Computed values

Tc at an interstitial site in Si (charge 0, spin 1/2, about D2d symmetry, nucleus: Tc with 10 Si at 2.43 to 2.74 Å, part of the defect and with the most spin) was studied in hybrid DFT (HSE06) (remark: transition-metal guests' couplings missed their lab check; sensitive to the k-mesh; the orbital term is left out, and may be large), where its principal ⁹⁹Tc hyperfine value (smallest in size) equals -123 MHz, its principal ⁹⁹Tc hyperfine value (middle in size) equals -123 MHz, its principal ⁹⁹Tc hyperfine value (largest in size) equals -313 MHz and its core-polarization part of the isotropic ⁹⁹Tc hyperfine coupling equals -43.5 MHz.